Compound	Symmetry	System	Functional	d_min(Cl-V) [Å]	Distance from Cl to the nearest ideal C lattice site (vacant) [Å]
V2AlC	P63/mmc	diffusion of interstitial Cl, highest saddle on the three-dimensional diffusion path, nearest neighbours of Cl: 6 V, host C displaced from lattice positions	r2SCAN	2.16	0.07